Calculated properties

compound	space group	case	functional	remark	result
VSi2	P6222	interstitial B, under 1 bar each of B2H6 and H2, if no compound forms	r²SCAN	not checked against measurements	log₁₀ solubility of B (B/host atomic ratio) at 100 °C -12.4; log₁₀ solubility of B (B/host atomic ratio) at 400 °C -4.9
silicon	-	pair made of a Pt substitutional and a Sn substitutional, charge +1, spin 1/2, about Cs symmetry, nucleus: Si with 3 Si at 2.33 to 2.36 Å and 1 Sn at 2.55 Å, 6.22 Å from the atom with the most spin	r2SCAN on HSE06 geometries	the isotropic part lacks core polarization	isotropic hyperfine constant a(²⁹Si) -13.6 MHz; A_dip(²⁹Si) (A∥ = A_iso + 2A_dip) -4.70 MHz
silicon carbide	F-43m, no. 216	vanadium on the silicon site at the undissociated screw dislocation, Burgers vector 1/2⟨110⟩, line along ⟨110⟩, core structure: glide set, reconstructed with a double period, one defect per 12.3 Å of line	HSE06 on r2SCAN geometries	the same calculation in r2SCAN missed its lab check in Si	defect–dislocation binding energy at EF = EV + 0.49 eV, positive for attraction 0.83 eV; defect–dislocation binding energy at EF = EV + 2.23 eV, positive for attraction 1.35 eV
reaction Cu(hfac)(vtms)* → Cu(CF3C(O)CC(CF3)O)(vtms)* + H* on Al-terminated θ-CuAl2(001) precovered with 13.7 H per nm²	-	1.83 nm² cell, hfac: hexafluoroacetylacetonate, vtms: vinyltrimethylsilane, SiC5H12	harmonic transition-state theory on r2SCAN+rVV10//rev-vdW-DF2	the same calculation in rev-vdW-DF2 missed its lab check on clean surfaces' barriers; the surface itself rearranges; the layer rearranges into a higher form than its reference, and a lower one may exist; it may split as it lands; the barrier may be far too high, as the path may not begin at the reactant's lowest pose; may include a further rebuilding of the surface; may be too fast, as any rise to the separated fragments isn't counted	log10(kf/s⁻¹) at 200 °C -20.4; log10(kf/s⁻¹) at 300 °C -14.5; log10(kf/s⁻¹) at 400 °C -10.4
phosphosilicate glass with one P to eight Si (modelled as Si32P4O74)	-	reaction P=O + HCl → P(Cl)-OH of one molecule with one P=O bond, at one 1.45 Å bond picked for a low transition state, with the attacked P bonded to 4 O, and the double bond's O to 1 P	rev-vdW-DF2 on r2SCAN+rVV10 geometries	barely checked against measurements; the glass is a bond-switching model; probably about 0.2 eV too low, to judge by coupled cluster on molecules; the highest of 2 saddles	barrier height ΔE‡ relative to the infinitely separated molecule and glass 0.69 eV; transition-state energy above the molecule's lowest state beside the bond 0.94 eV
In-Ga-Zn oxide (amorphous, 5:1:6 metal atomic ratio)	-	H atom (of a hydroxyl; nearest O at 0.974 and 2.02 Å; its O has In at 2.23 Å (which has 6 O), In at 2.30 Å (6 O), In at 2.48 Å (6 O)) at interstitial H (charge +1; as a hydroxyl; nearest metals In at 2.6 Å, Zn at 2.7 Å, In at 2.8 Å, In at 2.8 Å and Ga at 2.9 Å)	r²SCAN	such values missed their lab check, which had only other elements; a learned potential made the glass	²H quadrupole coupling constant C_Q 0.272 MHz; asymmetry parameter of the nuclear quadrupole interaction 0.02
monoclinic hafnium oxide	P21/c, no. 14	pair made of a substitutional In impurity at the Hf site and a substitutional N impurity at the O site, charge -1, spin 1/2, on the O site with 3 Hf at a mean 2.08 Å, about C1 symmetry, nucleus: O with 4 Hf at 2.14 to 2.26 Å, 2.99 Å from the atom with the most spin	DD-PBE0 on HSE06 geometries	this charge is never the stable one	isotropic hyperfine parameter a for ¹⁷O -4.74 MHz; ¹⁷O dipolar hyperfine coupling T (A∥ = a_iso + 2T) -2.28 MHz; Voronoi spin population of the atom 0.014 electrons
gallium antimonide	-	migration of the F interstitial, path: the lowest for long-range travel, charge -1	HSE06	not checked against measurements	migration barrier 0.66 eV; ΔVm (> 0 if the migration barrier rises under compression) 1.0 Å³; dE_m/dε for in-plane biaxial strain, (001) plane (ε > 0 in tension) -4 meV/%; (∂Em/∂ε)_min over orientations, uniaxial stress along [110], tension positive -23 meV/%; upper limit over orientations of the slope of hopping barrier versus tensile strain, uniaxial loading along [110] 19 meV/%
monoclinic zirconia	-	pair made of a substitutional Ga impurity at the Zr site and a substitutional La impurity at the Zr site, charge -1, spin 1/2, about C1 symmetry, nucleus: Zr with 7 O at 2.02 to 2.34 Å, 2.14 Å from the atom with the most spin	DD-PBE0 on HSE06 geometries	this charge is never the stable one; the isotropic part is numerically unsure by about 3 MHz; the isotropic part lacks core polarization	isotropic ⁹¹Zr HFCC 3.40 MHz
amorphous HfO2 on amorphous Al2O3	-	Hf atom (bonded to 6 O at 1.99 to 2.22 Å; 2.4 Å from the defect's centre; 1.7 Å into the amorphous HfO2 from the interface) at an O vacancy (charge +2; 0.1 Å into the amorphous Al2O3 from the interface) in a stack	PBEsol ΔSCF on HSE06 geometries	atoms' shifts narrowly missed their lab check; one small model of the interface; includes a wider rearrangement of the stack; atoms move off their sites; a lower structure may be missing; the frozen core made Hf's shifts 21% too large in test molecules	Hf 4f XPS peak shift toward higher binding energy from the average position inside the amorphous HfO2 before the defect is introduced 0.46 eV; initial-state contribution to the Hf 4f core-level shift relative to the mean line position inside defect-free amorphous HfO2 0.39 eV; Hf 4f CLS, screening part (ref. mean line inside defect-free a-HfO2) 0.07 eV
m-phase ZrO2 (P21/c), Mg dopant at 3.12% of cation sites, O vacancies at 1.56% (charge-compensating) and 1.56% (uncompensated) of O sites	-	0 GPa, Zr31MgO62 quasirandom supercell, single configuration	LDA	not checked against measurements	ΔE vs. Pca2_1 -31.0 meV per formula unit
hexagonal wurtzite-phase CdSe, space group P6₃mc (No. 186), with I on 6.25% of the Se sites (1.1×10^21 cm^-3)	-	neutral dopant repeated periodically, cell clamped at the dopant-free r2SCAN+rVV10 lattice, SO coupling ignored	TASK on r2SCAN geometries	not checked against measurements	change in VBM energy due to doping, with the host atom cores as reference -0.039 eV; band-unfolding weight of the VBM state 89 %; I contribution to the valence band maximum 0.8 %; ΔEC on doping (host-core aligned) -0.111 eV; conduction-band-edge spectral weight after doping 97 %; I character at the bottom of the conduction band 1.2 %
alpha-quartz silica	-	pair made of a substitutional C impurity at the O site and an interstitial Li atom, net spin moment: 2 μB for charge +1, 1 μB for charge 0, metastable defect configuration for charge +1	HSE06	a lower electronic state was found; the pair isn't bound at some charges; such values missed their lab check	emission FWHM at 0 K for electron capture in charge state +1 0.74 eV
bare Mo(110)	-	surface Mo atom (bonded to H and 10 Mo, and to C of the adsorbate; level with the adsorbate-free surface's top heavy atom) beside intact adsorbed HCHO, coverage 0.89 per nm²	r2SCAN on r2SCAN+rVV10 geometries	-	atoms-in-molecules (AIM) charge on Mo in the ground state 0.14 e; atoms-in-molecules (AIM) charge on Mo with the core vacancy present and its charge counted -0.30 e
bimolecular gas-phase exchange RhF6 + Zn(C2H5)2 → Rh(C2H5)F5 + Zn(C2H5)F	-	-	transition-state theory with Eckart tunneling on ωB97M-V//ωB97X-D3(BJ)	not checked against measurements; in ωB97M-V at 300 °C it's limited by collisions, so only an upper bound; overstated, as the saddle lies below the reactants; the pair may be trapped as a complex; another path may be far faster	log10(k∞/cm³ molecule⁻¹ s⁻¹) at 100 °C -9.6; log10(k∞/cm³ molecule⁻¹ s⁻¹) at 200 °C -9.6; log10(k∞/cm³ molecule⁻¹ s⁻¹) at 300 °C -9.5; log10(k∞/cm³ molecule⁻¹ s⁻¹) at 400 °C -9.5
a-Ga-Zn-O (cation ratio Ga:Zn = 5:1)	-	Ga atom (bonded to 4 O at 1.81 to 1.87 Å) (the 2nd highest in coupling of 3 such), quenched, defect-free, sample ID 5	LAK on r2SCAN geometries	such values missed their lab check; a learned potential made the glass; the sign means little, as η is near 1	⁷¹Ga quadrupole coupling constant (C_Q) -7.0 MHz
orthorhombic lead zirconate	-	substitutional Hf impurity at the Pb site, Wyckoff site 4g, coordinated by 4 O atoms, average bond length 2.50 Å	DD-RSH-CAM	not converged with the cell's size; spin-orbit coupling matters here, and is left out; less sure for a partly filled d or f shell	(+2/-1) charge transition level above the VBM 3.58 eV; (+2/-1) charge transition level below the CBM 0.84 eV
beta-gallium oxide	-	substitutional Li impurity at the Ga site, charge +1, spin 3/2, on the Ga site with 4 O at a mean 1.84 Å, about Cs symmetry, nucleus: Ga with 6 O at 1.93 to 2.06 Å, 4.39 Å from the atom with the most spin, mean of 2 alike	HSE06	the ground state is unsure; the sign means little, as η is near 1	nuclear quadrupole coupling constant (NQCC) of gallium-69 10.5 MHz; nuclear quadrupole coupling asymmetry η 0.91
Ge adatom on Re(0001)	-	-	PBEsol	not checked against measurements	atomic adsorption energy with respect to the isolated atom (negative means binding) -4.990 eV
tungsten	Im-3m, no. 229	ordered alloy formed by replacing 1 out of every 16 W atoms with Ga, neutral W15Ga supercell, space group Pm-3m	PBEsol	-	mean a-axis lattice parameter in terms of the host cell 3.148 Å
alpha-alumina	R-3c, no. 167	pair made of a substitutional C impurity at the Al site and a substitutional Hf impurity at the Al site, charge +1, spin 1/2, about C3 symmetry, nucleus: O with 2 Al at 1.77 to 1.80 Å and 1 Hf at 1.99 Å, 2.65 Å from the atom with the most spin, mean of 3 alike	DD-PBE0 on HSE06 geometries	this charge is never the stable one	isotropic hyperfine parameter a for ¹⁷O -6.98 MHz; ¹⁷O dipolar hyperfine coupling T (A∥ = a_iso + 2T) -3.02 MHz; ¹⁷O quadrupolar coupling constant CQ -2.99 MHz; Voronoi spin population of the atom 0.019 electrons
Si-O bond breaking by aqueous NH4⁺ HF2⁻ etchant in the Si(CH3)(OH)2-OSi(OH)3 cluster model of low-k carbon-doped oxide	-	associative route in 1 M pre-associated etchant with 3 extra explicit solvent waters	ωB97M-V/SMD//B3LYP-D4	this method missed its lab check; the change with temperature is unreliable	largest free energy barrier at 80 °C measured from the reactants or any preceding minimum 68.9 kJ/mol; per-bond log10 TST rate (rate in s⁻¹) for 1 M preassociated etchant at T = 80 °C 2.7
rock-salt TaC	Fm-3m	W on Ta's site	PBEsol	not checked against measurements	principal value of the isotropic elastic dipole tensor, P (positive = expansive) -3.2 eV
bare GaN(10-10) surface	-	reaction N2H4(g) → NH2* + NH2* (dissociative adsorption; NH2 goes to the Ga atom and NH2 to the N atom) at two top atoms that face each other across a trough (bare Ga and bare N), cell cross-section 1.32 nm² parallel to the surface	transition-state theory on r2SCAN+rVV10	this method missed its lab check on barriers	log10(rate/s⁻¹) per free site from the gas at 1 Torr, 700 °C 0.7; log10(rate/s⁻¹) per free site from the gas at 1 Torr, 900 °C 1.0; log10(rate/s⁻¹) per free site from the gas at 1 Torr, 1100 °C 1.3; base-10 logarithm of the rate constant (s⁻¹) at 700 °C, with the adsorbed state as the initial state 2.1; base-10 logarithm of the rate constant (s⁻¹) at 900 °C, with the adsorbed state as the initial state 4.3; base-10 logarithm of the rate constant (s⁻¹) at 1100 °C, with the adsorbed state as the initial state 5.8